Simulation summary

We ran PET-OMAD-S (machine-learned potential) on Al5AsGaN5 (No. 146) and found that its shear modulus (Hill average) is 84.83 GPa, its Young's modulus (Hill average) is 215.4 GPa, its elastic constant C11 is 286.1 GPa, its elastic constant C12 is 116.3 GPa, its elastic constant C13 is 78.14 GPa and its elastic constant C33 is 288.6 GPa.
When BeCd3S4 (No. 215) is calculated with DFT (PBEsol), the volume is 21.6 Å³ per atom.
When HfN6Ti5 (No. 187) is calculated with PET-MAD-S 1.6 (machine-learned potential), the volume is 9.8 Å³ per atom.
When AgCuO10Se4 (No. 2) is calculated with r²SCAN+D4, the hole mass (harmonic mean over directions) is 2.602 m_e and the largest spin moment on one atom is 0.610 μB.
We ran TPSS on AuHfMoZr (No. 99) and found that its formation energy is -0.36 eV per atom.
When GeNaSb (No. 186) (+2% biaxial strain in the (0001) plane) is calculated with r2SCAN meta-GGA, the volume is 28.5 Å³ per atom.
When F6Na8S (No. 148) is calculated with PET-MAD-S 1.6 (machine-learned potential) (remark: without LO-TO splitting), the highest zone-center phonon frequency is 337 cm⁻¹.
When AgCu5 (P4/mmm) is calculated with WC, the formation energy is 0.05 eV per atom.
When ILi6NO5 (No. 216) is calculated with SevenNet-l3i5 (machine-learned potential) (remark: without LO-TO splitting), the highest zone-center phonon frequency is 846 cm⁻¹.
When AlCo4Nb (No. 216) is calculated with PET-OMat-S (machine-learned potential), the lowest optical phonon at the zone centre (negative if imaginary) is -34.32 cm⁻¹.
When AgHg2InSe4 (No. 121) (-2% biaxial strain in the (001) plane) is calculated with SCAN+rVV10, the energy relative to the unstrained cell is 2.907 meV/atom and the mean in-plane stress, positive in tension is -0.826 GPa.
When CoIr7 (No. 225) is calculated with r²SCAN+SOC, the density of states within about 0.2 eV of the Fermi level is 0.832 states/eV per atom, the largest spin moment on one atom is 2.221 μB and the largest orbital moment on one atom, in size is 0.069 μB.
We ran HSE06 hybrid DFT on BrCl4IRb2Se (No. 107) (+1.2% biaxial strain in the (110) plane) and found that its computed band gap is 2.43 eV.
When monoclinic Y2O3 (C2/m) (+2.25% uniaxial strain along [100]) is calculated with SevenNet-0+D3(BJ) (machine-learned potential), the energy relative to the unstrained cell is 2.403 meV/atom and the uniaxial stress, positive in tension is 2.490 GPa.
We ran DFT (PBEsol) on CdSiSr (No. 119) and found that its formation energy is -0.35 eV per atom.
We ran HSE06 hybrid DFT on PtSi2 (No. 225) and found that its lowest optical phonon at the zone centre (negative if imaginary) is 259.6 cm⁻¹.
We ran GAM on BCo3Zr (No. 221) (on the lattice of ZrRh3B) (remark: without LO-TO splitting) and found that its highest zone-center phonon frequency is 568 cm⁻¹.
We ran optPBE-vdW on Ga3Ir2NiTi3 (No. 189) and found that its density of states within about 0.2 eV of the Fermi level is 0.340 states/eV per atom.
When YLa (P-6m2) is calculated with DFT (PBEsol), the bulk modulus is 34 GPa.
We ran SCAN+rVV10 on SbSn7 (No. 121) and found that its formation energy is 0.05 eV per atom.
When GeNiPd (No. 129) (+1.5% uniaxial strain along [110]) is calculated with HSE06 hybrid DFT, the volume is 13.5 Å³ per atom.
When As5P3 (No. 156) (+1% uniaxial strain along [11-20]) is calculated with rVV10, the density of states within about 0.2 eV of the Fermi level is 0.148 states/eV per atom, the energy relative to the unstrained cell is 0.796 meV/atom and the uniaxial stress, positive in tension is 1.002 GPa.
When CSi2SrW2 (No. 123) is calculated with HSE06 hybrid DFT (remark: without LO-TO splitting), the highest zone-center phonon frequency is 626 cm⁻¹.
We ran r²SCAN+rVV10 on Co2FeNPt (No. 123) and found that its density of states within about 0.2 eV of the Fermi level is 0.537 states/eV per atom, its spin polarisation near the Fermi level is -69.96 % and its largest spin moment on one atom is 2.901 μB.
When SrCu4P2 (R-3m) is calculated with r²SCAN+SOC, the volume is 15.6 Å³ per atom.
We ran HSE06+D3 on Cl3F (No. 36) and found that its lattice constant a is 7.124 Å, its lattice constant b is 8.474 Å, its lattice constant c is 7.584 Å, its density is 1.819 g/cm³, its mean distance to the nearest neighbour is 1.808 Å and its shortest distance from Cl to its first shell of neighbours is 1.648 Å.
We ran r²SCAN+D3(BJ) on LuO3Y (No. 11) and found that its volume is 15.9 Å³ per atom.
When BaInPtSn2 (No. 44) is calculated with MACE-MPA-0 (machine-learned potential), the formation energy is -0.66 eV per atom.
When BaCu2S2 (I41/amd) (-3% biaxial strain in the (001) plane, other dimensions held) is calculated with r2SCAN meta-GGA, the energy relative to the unstrained cell is 13.12 meV/atom and the mean in-plane stress, positive in tension is -3.023 GPa.
When AlCLuO (No. 186) is calculated with DFT (PBEsol), the elastic Debye temperature is 547.6 K.
When CaCs2SSe3Zn2 (No. 8) is calculated with r2SCAN meta-GGA, the mean electron effective mass is 0.29 electron masses.
When Lu2MoW (No. 99) is calculated with DFT (PBEsol) (remark: without LO-TO splitting), the highest zone-center phonon frequency is 236 cm⁻¹.